Formula	Symmetry	Case	Method	Remark	Result
interstitial H near the interface of amorphous SiO2 on β-Ga2O3(-201)	-	5.2 Å into the β-Ga2O3 from interface 2, bonded to 1 O at charge +1, bonded to 2 Ga at charge -1	HSE06	one site in one model; one charge is only metastable; the H stays a proton, with its electrons on the stack's own atoms; its depth differs with its charge; this method missed its lab check; includes rebonding	vertical level above valence band of β-Ga2O3 (charge 0 to +1) 3.22 eV; relaxation energy after the vertical transition (charge 0 to +1) 1.48 eV; mass-weighted displacement ΔQ between the charge states (+1/0) 5.1 amu^½ Å
amorphous indium gallium zinc oxide with an atomic ratio of In:Ga:Zn = 3:1:1	-	In atom (bonded to 5 O; 3.84 Å from the defect) at an O vacancy (charge +2; the missing O was bonded to 1 In, 1 Ga and 1 Zn; nearest metals In at 2.1 Å, Ga at 2.1 Å, Zn at 2.4 Å, In at 3.2 Å and Ga at 3.3 Å)	HSE06 on r2SCAN geometries	such values missed their lab check, which had only other elements; a learned potential made the glass	quadrupole coupling C_Q of ¹¹⁵In -127 MHz
Ga dangling bond with two As and one O back-bond near the Al2O3/Ga-terminated GaAs(001) interface	-	0.8 Å into the GaAs from interface 1, the upper cation-terminated (001) face of GaAs against Al2O3, total charge 0, reaction: among the atoms of Ga• + HF, a step that breaks As-Ga, Al-O and F-H and forms Al-F	RPBE	one path at one site in one model; a more direct path may be much lower; the start is hardly a minimum; not checked against measurements	forward barrier 0.00 eV
AlAs (F-43m) with Te on 1.56% of the As sites (3.4×10²⁰ cm⁻³)	-	periodic array of neutral dopants, at the undoped r2SCAN lattice, no spin-orbit coupling	TASK on r2SCAN geometries	the same calculation in HSE06 missed its lab check	calculated change in the band gap (undoped host with as many electrons in jellium) -0.028 eV; optical effective mass (undoped host with as many electrons in jellium) 0.358 m_e; unscreened plasma energy (undoped host with as many electrons in jellium) 1.15 eV
Al7BN8	Cm	Li on B's site, an ordered alloy	DD-RSH-CAM	a further charge may be stable	highest stable charge 4 e; lowest stable charge -2 e
AlN (P63mc) with O on 2.78% of the N sites (1.3×10²¹ cm⁻³)	-	periodic array of neutral dopants, at the undoped r2SCAN lattice, no spin-orbit coupling	r2SCAN	the same calculation in HSE06 missed its lab check	calculated change in the band gap (undoped host with as many electrons in jellium) -0.020 eV
CCHCH2CHC on the (111) surface of platinum	-	-	rev-vdW-DF2	-	shortest bond from adsorbate C to surface Pt 1.97 Å; longest C-C bond length within the adsorbate 1.51 Å; longest C-H bond length within the adsorbate 1.11 Å
In at the Σ27 (115)[1-10] symmetric tilt grain boundary in fcc Cu	-	one solute atom per 1.00 nm²	RPBE	the same calculation in r2SCAN missed its lab check	segregation energy from a substitutional site in bulk Cu (negative if bound) (most stable site) -0.54 eV
germanium	-	carbon–vacancy pair (C_{Ge}–V_{Ge}), most favourable atomic arrangement for each defect charge	r2SCAN	the spin is unsure	relaxation volume (charge -1, Fermi level at the valence band top) -31.4 Å³; relaxation volume (charge -1, Fermi level at the conduction band bottom) -38.9 Å³; slope of the formation energy with tensile biaxial strain in the (001) plane (charge -1, Fermi level at the valence band top) 183 meV/%; slope of the formation energy with tensile strain under uniaxial stress along [110] (charge -1, Fermi level at the valence band top, minimum over orientations) 43 meV/%; slope of the formation energy with tensile strain under uniaxial stress along [110] (charge -1, Fermi level at the valence band top, maximum over orientations) 137 meV/%
gallium nitride	-	calcium–manganese complex (Ca_{Ga}–Mn_{Ga}), spin magnetic moments of 4 and 5 μB in charge states -1 and -2, respectively	DD-r2SCAN	the pair isn't bound at some charges	mass-weighted displacement ΔQ between the charge states (-1/-2) 1.48 amu^½ Å; largest displacement of an atom between the charge states (-1/-2) 0.20 Å
polar orthorhombic (Pca21) ZrO2 with Mg on 6.25% of the cation sites and W on 6.25% of the cation sites	-	stress-free, one quasi-random Zr28Mg2W2O64 cell, single domain, axis 1 the long one and 3 along the polarization as counted from fluorite	LDA	not checked against measurements	elastic constant C11 368 GPa; elastic constant C22 375 GPa; elastic constant C33 361 GPa; elastic constant C23 126 GPa; elastic constant C13 115 GPa; elastic constant C12 150 GPa
bixbyite indium oxide	Ia-3	titanium–vacancy complex (Ti_{In}–V_{In}), on In bonded to 6 O at 2.18 Å on average and In bonded to 6 O at 2.19 Å on average, magnetization 1 μB per cell at charge -1 and 0 μB per cell at charge -2, not the lowest-energy form at charge -1	DD-r2SCAN	one charge is never the lowest (negative U); such barriers missed their lab check, and real ones can be far lower	classical capture barrier from the configuration-coordinate curves (electron capture at charge -1) 0.01 eV; Marcus capture barrier (electron capture at charge -1) 0.02 eV
As vacancy with added H near the interface of Al2O3 on cation-terminated In0.5Ga0.5As(001)	-	2.0 Å into In0.5Ga0.5As from interface 1 (cation-terminated top (001) face of In0.5Ga0.5As, in contact with Al2O3)	HSE06	one site in one model; the passivant doesn't stay bonded at the defect; includes a wider rearrangement of the stack; its depth differs with its charge; not checked against measurements	binding energy (positive if bound) relative to a free H atom (charge +2 before and after) 3.36 eV
O_i in a-In-Ga-Zn-O (In:Ga:Zn = 1:1:2)	-	where the defect of charge 0 is a peroxide species, first O coordinated to Ga at 1.93 Å and Zn at 2.04 Å, second to Ga at 1.89 Å and Zn at 1.97 Å, EF at the bottom of the conduction band, with respect to 1/2 O2	DD-PBE0	a learned potential made the glass; not checked against measurements, and a related check on crystals missed; a single hole may be bound too weakly; one site in one model	formation energy (charge -1) -0.47 eV
intergranular diffusion of P in fcc Rh along the (321)[-111] symmetric tilt CSL boundary (Σ7)	-	-	r2SCAN	this method missed its lab check	energy of the substitutional P above the most stable state of P there 0.05 eV; energy of the pair of substitutional P and a vacancy on Rh sites above the most stable state of P there 0.78 eV; energy of the P interstitial or interstitialcy above the most stable state of P there 0.00 eV
Al vacancy decorated with 3 H atoms near the amorphous Al2O3/amorphous InGaZnO4 interface	-	1.8 Å from interface 1 on the amorphous Al2O3 side	HSE06	one site in one model; not checked against measurements	binding energy (positive if bound) relative to 3 separate atoms of interstitial H 5.2 Å into the amorphous Al2O3 (Fermi level at the VBM of amorphous InGaZnO4) -0.14 eV
titanium disilicide	Cmcm	iodine interstitial defect (I_{i}), ground-state site, kick-out geometry with I on the Si site, I neighbors: 6 Ti and 9 Si, matrix Si shifted off-lattice, I source gas: I2	r2SCAN+rVV10 on rescaled r2SCAN geometries	not checked against measurements; the lowest interstitial has a host atom off its site, which may take a high barrier to reach; the small cell strains the interstitial, raising its energy	solution energy (without zero-point energy) 8.56 eV; solution energy (with zero-point energy from r2SCAN) 8.58 eV
the intermediate in the aqueous cleavage of the Si-N bond of Si(NH2)2(OH)-N(SiH3)2 (a cluster model of silicon nitride) by water (helped by NH3)	-	3 further explicit waters, etchant at 1 mol/L, associative path; at this point: adduct	ωB97M-V/SMD//B3LYP-D4	-	Si-N Wiberg bond order (bond to the leaving group) 0.65; intrinsic atomic orbital charge on the central Si 1.75 e; intrinsic atomic orbital charge on the leaving N -1.33 e
amorphous InGaO_x (In/Ga = 1/1)	-	In atom (bonded to 5 O; 3.29 Å from the defect) at an O vacancy holding two H (charge +2; as one H on metal and a hydroxyl; the missing O was bonded to 3 Ga; nearest metals Ga at 1.9 Å, Ga at 2.0 Å, Ga at 2.4 Å, In at 3.3 Å and Ga at 3.3 Å)	LAK on r2SCAN geometries	such values missed their lab check, which had only other elements; a learned potential made the glass	quadrupole coupling C_Q of ¹¹⁵In 214 MHz
pristine wurtzite ZnO(10-10)	-	surface Zn atom (bonded to 3 O, and to Si of the adsorbate; 0.3 Å above the adsorbate-free surface's top heavy atom) beside the adsorbed product of the step SiCl3* → SiCl2* + Cl* (earlier: Si2Cl6 dissociates at its bond to SiCl3; SiCl3 = trichlorosilyl), adsorption density 0.75 nm⁻²	HSE06 ΔSCF on r2SCAN+rVV10 geometries	its lab check passed, but had no case like this; its calibration, in a metal, may not carry over; the product may have lower forms	core-level Zn 2p3/2 binding energy (from the vacuum level of the adsorbate-free surface, calibrated to one measured line) 1026.62 eV
vanadium aluminum carbide	P6_3/mmc	calcium substitutional on aluminum (Ca_{Al})	PBEsol on r2SCAN geometries	not checked against measurements	solution energy (against bulk Ca and bulk Al) 2.91 eV
third intermediate in the aqueous cleavage of the Ge-O bond of Ge(OH)F2-OSiH3 (a cluster model of SiGe's oxide) by HF2⁻	-	3 further explicit waters, etchant at 1 mol/L, associative path; at this point: adduct	B3LYP-D4/C-PCM	-	Ge-O distance (bond to the leaving group) 2.015 Å
gaseous MnCl3	-	name: manganese trichloride	binary-encounter-Bethe (BEB) theory on G0W0 levels//ωB97X-D3(BJ)	not checked against measurements	peak total electron-impact ionization cross section 13.1 Å²; electron energy at the peak of the ionization cross section 74 eV
bare monoclinic ZrO2(001)	-	ordered monolayer of the amine C10H6F17N (R-NH2 → RNH2*, R = 1H,1H,2H,2H-perfluorodecyl), 3.73 molecules per nm², 1 per cell	r2SCAN+rVV10 on rev-vdW-DF2 geometries	this kind of calculation missed its lab check; such changes were mostly too negative; the surface may rebuild to a lower form	change in work function on coating (the step in the vacuum level, with no band bending) -1.41 eV